First-principles data

At the optB88-vdW//r2SCAN+rVV10 level, tricarbonyl(trimethylenemethane)ruthenium adsorbed on a full inhibitor layer of trimethoxy(propyl)silane (bound by Si(nPr)(OMe)3 → SiC6H15O3* + ½ H2; 1.9 per nm²) on bare Ru(0001) (1.57 nm² cell) (remark: not checked against measurements) shows a ΔE_ads for the molecularly adsorbed state (negative = stable) of -0.65 eV. At the r2SCAN+rVV10 level, MoO2Cl2 adsorbed on a full inhibitor layer of 3-hexyne (bound by hexyne → C6H9* + H*; 2.6 per nm²) on clean TiSi2(001) with the C54 structure (1.57 nm² of surface per supercell) (remark: not checked against measurements; the slab has a lower form) shows a ΔE_ads for the molecularly adsorbed state (negative = stable) of -3.19 eV. According to optB88-vdW//r2SCAN+rVV10, hexafluoroacetylacetone (enol) adsorbed on bare tungsten(110) (1.13 nm² of surface per supercell) (remark: not checked against measurements) has a ΔE_ads for the molecularly adsorbed state (negative = stable) of -3.19 eV. According to ωB97M-V//r2SCAN+rVV10, Si2Cl6 adsorbed on a full inhibitor layer of (dimethylamino)trimethylsilane (bound by SiMe3(NMe2) + H* → SiC3H9* + C2H7N; 2.8 per nm²) on amorphous SiO2 with 4.1 OH per nm² (1.45 nm² cell) (remark: not checked against measurements; one patch of a glass that a learned potential made; the slab has a lower form) has a ΔE_ads for the molecularly adsorbed state (negative = stable) of -0.60 eV. According to r2SCAN+rVV10, TiCl4 adsorbed on a full inhibitor layer of butanethiol (bound by BuSH → C4H9S* + ½ H2; 5.6 per nm²), less one molecule per cell, on bare TiN(100) surface (1.78 nm² of surface per supercell) (remark: not checked against measurements; its electronic state is in doubt; the reference layer relaxed to a lower form) has a ΔE_ads for the molecularly adsorbed state (negative = stable) of -0.46 eV. At the optB88-vdW//r2SCAN+rVV10 level, HfCl4 adsorbed on a full inhibitor layer of (dimethylamino)trimethylsilane (bound by SiMe3(NMe2) + H* → SiC3H9* + C2H7N; 2.8 per nm²), less one molecule per cell, on Cu2O(100) with 5.6 bridging OH per nm² (a model of copper's native oxide) (1.43 nm² cell) (remark: not checked against measurements; includes a rearrangement of the surface) shows a ΔE_ads for the molecularly adsorbed state (negative = stable) of -1.58 eV. According to optB88-vdW//r2SCAN+rVV10, tricarbonyl(trimethylenemethane)ruthenium adsorbed on a full inhibitor layer of CF3COOH (bound by CF3COOH + NH2* → C2O2F3* + NH3; 3.4 per nm²), less one molecule per cell, on amorphous Si3N4 with 4.3×10¹⁴ cm⁻² NH2 and 4.3×10¹⁴ cm⁻² NH (1.16 nm² of surface per supercell) (remark: not checked against measurements; one patch of a glass that a learned potential made; the slab has a lower form) has a ΔE_ads for the molecularly adsorbed state (negative = stable) of -0.92 eV. At the rev-vdW-DF2//r2SCAN+rVV10 level, methoxo(methyl)bis(methylcyclopentadienyl)hafnium adsorbed on a full inhibitor layer of butylphosphonic acid (bound by BuPO3H2 + OH* → PC4H10O3* + H2O; 3.3 per nm²), less one molecule per cell, on OH-terminated amorphous HfO2 (6.7 OH nm⁻²) (1.19 nm² of surface per supercell) (remark: not checked against measurements; one patch of a glass that a learned potential made) shows a ΔE_ads for the molecularly adsorbed state (negative = stable) of -1.04 eV. At the optB88-vdW//r2SCAN+rVV10 level, pyrrole adsorbed on amorphous Al2O3 with 7.2 OH per nm² (1.11 nm² cell) (remark: not checked against measurements; includes a surface proton's move; one patch of a glass that a learned potential made; the slab has a lower form) shows a ΔE_ads for the molecularly adsorbed state (negative = stable) of -1.05 eV. According to optB88-vdW//r2SCAN+rVV10, tetrakis(dimethylamido)hafnium adsorbed on a full inhibitor layer of bis(dimethylamino)dimethylsilane (bound by SiMe2(NMe2)2 + 2 H* → SiC4H13N* + C2H7N; 2.0 per nm²), less one molecule per cell, on amorphous WO3 with 4.1 OH per nm² (a model of tungsten's native oxide) (1.46 nm² cell) (remark: not checked against measurements; one patch of a glass that a learned potential made) has a ΔE_ads for the molecularly adsorbed state (negative = stable) of -1.21 eV. According to r2SCAN+rVV10, HfCl4 adsorbed on a full inhibitor layer of 1-hexyne (bound by BuCCH → C6H9* + ½ H2; 6.1 per nm²) on bare copper(111) (1.48 nm² of surface per supercell) (remark: not checked against measurements) has a ΔE_ads for the molecularly adsorbed state (negative = stable) of -0.31 eV. According to optB88-vdW//r2SCAN+rVV10, dicarbonyl(methylcyclopentadienyl)(nitrosyl)molybdenum adsorbed on a full inhibitor layer of bis(dimethylamino)dimethylsilane (bound by SiMe2(NMe2)2 → SiC6H17N2* + ½ H2; 2.0 per nm²) on bare Mo(110) (1.54 nm² cell) (remark: not checked against measurements) has a ΔE_ads for the molecularly adsorbed state (negative = stable) of -0.86 eV. According to rev-vdW-DF2//r2SCAN+rVV10, bis(cyclopentadienyl)ruthenium adsorbed on bare NiAl(110) (0.92 nm² cell) (remark: not checked against measurements) has a ΔE_ads for the molecularly adsorbed state (negative = stable) of -0.58 eV.